DFT results

orthorhombic SnGeSi₂O₈ [Cmm2], (100) plane strained biaxially by -1.6%
functional: PBEsol+D3
electron effective mass: 0.33 electron masses

trigonal HgTe [P3₂21], (0001) plane strained biaxially by +1%
functional: DFT-PBEsol
electron effective mass: 0.51 electron masses
measured: unstrained HgTe (zincblende, F-43m): electron mass 0.03 m_e (300 K, density-of-states)

rhombohedral In₄AlP₅ [R3m], (10-10) plane strained biaxially by -1.2%
functional: DFT-PBE
electron effective mass: 0.08 electron masses

BaSrTi2O6 [P4/mmm]
functional: DFT-PBE
electron effective mass: 0.60 electron masses

monoclinic Sc₃InAl₂N₆ [C2], -3% [001] uniaxial strain, lateral dimensions fixed
functional: DFT-PBEsol
electron effective mass: 0.44 electron masses

LaLuSc2O6 [P-3m1]
functional: DFT-PBE
electron effective mass: 0.97 electron masses

cubic perovskite CsPbBr₃, sheared by +2.25% between the [001] and [110] axes
functional: DFT-PBE
electron effective mass: 0.23 electron masses

tetragonal Cs₂CaH₂Cl₂ [P4/mmm]
functional: PBE+D3(BJ)
electron effective mass: 1.10 electron masses

orthorhombic YScInN₃ [Imm2], sheared by +1.8% between the [001] and [100] axes
functional: DFT-PBEsol
electron effective mass: 0.38 electron masses

Ge2ZrTiO6 [Fm-3m]
functional: LAK
electron effective mass: 0.31 electron masses

rhombohedral InAl₂GaO₆ [R3], (0001) plane strained biaxially by +2%
functional: BLYP+D3(BJ)
electron effective mass: 0.29 electron masses

RuFe3C4 [R3], -2.25% biaxial strain in the (11-20) plane, other dimensions held
functional: AM05
remark: doubtful: the gap is so narrow that the bands may be inverted
electron effective mass: 1.40 electron masses

monoclinic SnSi₅Ge₆ [C2]
functional: AM05
remark: doubtful
electron effective mass: 0.28 electron masses

ZrTiSn₂S₈, atomically thin sheet, under an in-plane biaxial strain of +1.5%
functional: DFT-PBE
electron effective mass: 1.05 electron masses

monoclinic LuTaO₄ [P2₁]
functional: SCAN
electron effective mass: 1.76 electron masses

orthorhombic LuYAl₂O₆ [Imm2]
functional: DFT (LDA)
electron effective mass: 0.77 electron masses

rhombohedral ScAl₃O₆ [R3]
functional: DFT (LDA)
electron effective mass: 2.39 electron masses

trigonal CaZn₃O₄ [P3m1]
functional: PBEsol+D3
electron effective mass: 0.22 electron masses

orthorhombic Al₄PSb₃ [Pmm2]
functional: revPBE+D3
electron effective mass: 0.22 electron masses

Zr4S5Se3, sheet
functional: DFT-PBEsol
remark: doubtful
electron effective mass: 0.41 electron masses

tetragonal Cs₂PbCdCl₆ [P4/mmm], (001) plane strained biaxially by -0.5%
functional: WC
electron effective mass: 0.37 electron masses

monoclinic WMoS₃Se [Cm]
functional: PBE+D3(BJ)
remark: doubtful
electron effective mass: 0.57 electron masses

trigonal YScGaN₃ [P3m1]
functional: DFT-r2SCAN
electron effective mass: 0.38 electron masses

InGa3N4 [Pm], -2% uniaxial strain along [010]
functional: DFT-PBE
electron effective mass: 0.11 electron masses

orthorhombic GaAl₆PAs₆ [Imm2]
functional: WC
remark: doubtful
electron effective mass: 0.35 electron masses

YGaO3 [P63/mmc]
functional: DFT-PBE
electron effective mass: 0.35 electron masses

orthorhombic HfWO₅ [Pmn2₁]
functional: DFT-PBEsol
electron effective mass: 0.67 electron masses

trigonal InBN₂ [P3m1]
functional: rSCAN
electron effective mass: 0.18 electron masses

CdGe2I6 [P-3m1], +1% biaxial strain in the (0001) plane
functional: rev-vdW-DF2
remark: doubtful
electron effective mass: 0.64 electron masses

rhombohedral La₂ScAlO₆ [R-3], (0001) plane strained biaxially by -1%
functional: DFT-PBEsol
electron effective mass: 1.61 electron masses

tetragonal YSc₂InN₄ [I-4m2]
functional: DFT-r2SCAN
electron effective mass: 0.34 electron masses

hexagonal LuH₃O₃ [P6₃], +3% biaxial strain parallel to (11-20), zero out-of-plane strain
functional: DFT-PBEsol
remark: doubtful: a control may not isolate what it is meant to, or may not be quite as described
electron effective mass: 0.46 electron masses